First-principles data

- trigonal Bi₄GeS₇ [P3̄m1], Bi vacancy: the study of a defect in DD-RSH-CAM (in r²SCAN+rVV10's lattice) defect's donor level by DD-RSH-CAM, below the conduction-band bottom 0.20 eV, defect's acceptor level by DD-RSH-CAM, above the valence-band top 0.84 eV, defect's deepest level by DD-RSH-CAM, from the nearer band edge 0.20 eV